Computed values

crystal	case	method	remark	vacuum-level shift on going from the negatively to the positively polarised face [eV]
substrate-free HfO2 film with a thickness of 8 cation layers, cut parallel to the (011) plane of the polar Pca21 crystal	polar axis c, with 1 × (O replaced by 2 Cl) on each face per 37 Å² cell	LDA on r2SCAN+rVV10 geometries	not checked against measurements; it may have no barrier to the lower form; only metastable	-1.23
a free-standing (011) film of 8 cation layers cut from polar orthorhombic (Pca21) Hf0.5Zr0.5O2	polar axis c, Hf and Zr in alternate planes, with 1 × (O replaced by N on the positive face and H⁺ added on the negative face) per 37 Å² cell	r2SCAN on r2SCAN+rVV10 geometries	not checked against measurements; sensitive to the arrangement of H	0.26
substrate-free ZrO2 film with a thickness of 6 cation layers, cut parallel to the (001) plane of the polar Pca21 crystal	polar axis c, with 2 × (O replaced by NH) on each face per 27 Å² cell, faces named by its polarization as cut	r2SCAN+rVV10	not checked against measurements; the film left that phase as it relaxed, and what it became depends on the search; sensitive to the arrangement of H	0.00